Computed values

According to hybrid DFT (HSE06), an isolated sheet of CrBr2 (space group C2/m, no. 12) (4 monolayers) (remark: not the ground state) has a magnetic moment per atom of 1.3 μB/atom.
At the DFT (LDA) level, HfVSe4 (space group P2/m) shows a magnetic moment per atom of 0.2 μB/atom.
According to DFT (PBE), a (1 1 0) slab of VMnN (space group I4_1md, no. 109) (thickness t = 7.0 Å) has a magnetic moment per atom of 0.5 μB/atom.
According to DFT (LDA), an isolated sheet of ZrVAs2Cl2 (space group Pm, no. 6) (1-layer-thick film) has a magnetic moment per atom of 0.1 μB/atom.
At the vdW-DF-cx level, TiVO4 (space group P-42_1m, no. 113) shows a magnetic moment per atom of 0.2 μB/atom.
At the DFT (PBEsol) level, a (10-11) slab of Gd2O2Se (space group P-3m1, no. 164) (thickness t = 9.0 Å) shows a magnetic moment per atom of 2.8 μB/atom.
At the revTPSS level, an isolated sheet of SnCrTe3 shows a magnetic moment per atom of 0.6 μB/atom.
According to DFT (PBE), Ti4FeCo3 (space group Im-3m) has a magnetic moment per atom of 0.3 μB/atom.
At the PBEsol+U level, double perovskite Ba2NiWO6 shows a magnetic moment per atom of 0.2 μB/atom.
According to DFT (LDA), BaSrNiWO6 (space group F-43m) has a magnetic moment per atom of 0.2 μB/atom.
At the HSEsol level, a sheet of MnI2 (space group P-3m1) (3 layers) (remark: not the ground state) shows a magnetic moment per atom of 1.7 μB/atom.
According to RPBE, an isolated sheet of VOCl (space group Pmmn, no. 59) (1-layer-thick film) has a magnetic moment per atom of 0.7 μB/atom.
According to DFT (PBEsol), a (0 0 1) slab of fcc Co (thickness t = 12.1 Å) has a magnetic moment per atom of 1.7 μB/atom.
According to DFT (PBE), a (0 1 0) slab of FeCo (space group Cmmm, no. 65) (thickness t = 12.1 Å) has a magnetic moment per atom of 2.2 μB/atom.
At the DFT (LDA) level, CrI3 (space group P3_112, no. 151) shows a magnetic moment per atom of 0.8 μB/atom. Experimentally, it has a saturation moment per atom of 0.775 μB.
At the optB86b-vdW level, a film, in (111) orientation, of W (thickness ≈ 7 Å, Fe substituted for the outermost W) shows a magnetic moment per atom of 0.5 μB/atom.
At the HSEsol level, rutile VO2 (space group P4_2/mnm, no. 136) shows a magnetic moment per atom of 0.3 μB/atom.
At the DFT (PBEsol) level, 2H-BaMnO3 (space group P6_3/mmc, no. 194) (remark: not the ground state) shows a magnetic moment per atom of 0.6 μB/atom.
At the DFT (PBE) level, a (1 1 0) slab of Co2Cu (space group I4/mmm, no. 139) (thickness t = 9.0 Å) shows a magnetic moment per atom of 1.1 μB/atom.
According to DFT (PBEsol), a (001) film of Cr (about 10 Å thick, with Co for the outermost Cr) has a magnetic moment per atom of 0.4 μB/atom.
At the MS2 level, Ti2NbVO8 (space group C222, no. 21) shows a magnetic moment per atom of 0.2 μB/atom.
At the DFT (r2SCAN) level, a (11-20) slab of NiPt (space group P-6m2, no. 187) (thickness t = 6.7 Å) shows a magnetic moment per atom of 0.6 μB/atom.
According to WC, Ti3ZrCrN5 (space group Cm, no. 8) has a magnetic moment per atom of 0.2 μB/atom.
According to DFT (PBE), D03 Fe3Co (space group Fm-3m) has a magnetic moment per atom of 2.3 μB/atom. In experiments on Fe3Co (phase not stated), the saturation moment per atom is 2.5 μB (approximate peak value of Fe-Co alloys near this composition).